First-principles data

bond-breaking step HCHO* → HCO* + hydrogen adatom on iridium (111) with a preadsorbed PF3 density of 2.9 nm⁻², periodic surface cell of 1.03 square nanometres | r2SCAN+rVV10//rev-vdW-DF2 (remark: the same calculation in rev-vdW-DF2 missed its lab check on clean surfaces' barriers; any barrier to entering the layer is left out; the saddle is mainly another motion than the bond's breaking) | apparent activation energy relative to the gas-phase reactant -1.15 eV
a-InGaO (In:Ga = 2:1), In atom (bonded to 6 O at 2.06 to 2.36 Å), no defects, quench #3 | HSE06 on r2SCAN geometries (remark: such values missed their lab check, which had only other elements; a learned potential made the glass) | nuclear quadrupole interaction constant C_Q(¹¹⁵In) 321 MHz
O_i point defect near the interface of a-Al2O3 on a-SiO2, z = 0.1 Å into a-SiO2 (z = 0 at interface 2), bonding neighbors: q = +1, 1 Al + 1 O, and q = -2, 3 Al | r²SCAN (remark: one site in one model; the same calculation in HSE06 missed its lab check) | ε(0/-2) − E_VBM, a-Al2O3 0.67 eV
CuAl2 (copper dialuminide) [I4/mcm], random distribution of In on the Al sublattice, mean over directions with stationary atoms, defect-to-lattice-site ratio 6.2:100, or 9% of the aluminum positions | r2SCAN + Kubo-Greenwood on PBEsol geometries (remark: the extrapolation to zero broadening is over 20% unsure; may be somewhat high, as the method gives the perfect crystal a resistivity too) | residual resistivity ρ0 3.2 μΩ-cm | residual electrical resistivity normalized by defect concentration 0.52 μΩ cm per % of sites